Calculated properties

CoNi3 (#139); LDA; theoretical VBM–CBM gap 0.00 eV
LiNaO6Ta2 (#146), under uniaxial strain of -1.5% in the [0001] direction; MACE-MPA-0 (machine-learned potential); mean atomic volume 11.6 Å³ per atom
β-diantimony tritelluride, 1 GPa; PBE+D3(BJ); longest Sb–X distance (X = first-shell neighbor) 3.251 angstrom; volume strain εV -2.828 %
lead ferrotantalate (#225), 4 GPa; r2SCAN; net spin moment 0.50 Bohr magnetons per atom